monoclinic ruthenium tetraphosphide, temperature: 300 K
functional: r²SCAN
lattice thermal conductivity κ_L: 21 W/(m·K)
isotopically pure κ_ph: 22 W/(m·K)
κ_L at 100 nm grain size: 11 W/(m·K)
lattice contribution to the thermal diffusivity: 9.8 mm²/s
ρc_v: 2.16 MJ/(m³ K)
heat-capacity-weighted anharmonic phonon linewidth as a percentage of frequency: 0.45

Ca₂Pt₃O₈ (space group C2/m, No. 12), temperature: 300 K
functional: r²SCAN
a-axis lattice thermal conductivity: 11 W/(m·K)
κ_lat (b axis): 22 W/(m·K)
lattice part of the thermal conductivity along c: 23 W/(m·K)